Simulation summary

crystal	symmetry	functional	universal elastic anisotropy index
calcium iridium silicide Ca2Ir5Si4	No. 69	r²SCAN	0.46
CaLa3Au4	I4/mmm	r²SCAN	0.19
intermetallic ZrNbMn2	No. 123	r²SCAN	0.06
intermetallic TiTa3Nb	No. 12	r²SCAN	0.14
intermetallic CoRuAl2	No. 123	r²SCAN	0.07
intermetallic PdPt2	No. 139	r²SCAN	0.73